| formula | space group | theory | remark | excess enthalpy over a mechanical mixture of P312 PbGeCl6 and P312 PbSiCl6 [meV per atom] |
|---|---|---|---|---|
| Pb3SiGe2Cl18 | R32 | MACE-MPA-0+D3(BJ) (machine-learned potential) | doubtful: the cell and its end members may not have kept one structure | -2.657 |